Crystal	Symmetry	Case	Theory	Result
monoclinic Ni₄CoSi₁₀	#12	+1% biaxial strain parallel to (001)	PBEsol	volume 13.0 Å3/atom
rhombohedral Al₂In₃Sc₂N₇	#160	ε = +1.5% along [0001], all other strain components zero	PBEsol	effective mass of electrons 0.50 m_0